formula, symmetry, functional, energy of mixing from Al5As3Se3 and Al5Bi3Se3 in the Pmm2 structure [meV/atom]
Al5Bi2AsSe3, Pmm2, DFT-HSE06, 16.90